Within r²SCAN+D3(BJ), Ti2ZrSe6 (C2/m) ((001)-plane biaxial strain: -1%) is found to have a D(E) averaged from about 0.2 eV below to about 0.2 eV above EF of 0.138 states/eV per atom, a strain energy per atom of 1.142 meV atom⁻¹ and a mean biaxial stress (tension positive) of -0.637 GPa.
GaAu2Mn (Pmmm) was studied in GGA-PBEsol, where its volume per atom equals 15.8 Å3/atom.